## the gas-phase dissociative electron attachment e⁻ + NbMe4 → NbMe3 + CH3⁻
ωB97M-V//ωB97X-D3(BJ) results
remark: not checked against measurements
thermodynamic threshold energy at 0 K: 2.86 eV

## gas-phase dissociative electron attachment e⁻ + CNMe → CH2NC⁻ + H, parent molecule: methyl isocyanide
B2GP-PLYP-D3(BJ)//ωB97X-D3(BJ) results
remark: not checked against measurements
thermodynamic threshold energy at 0 K: 2.92 eV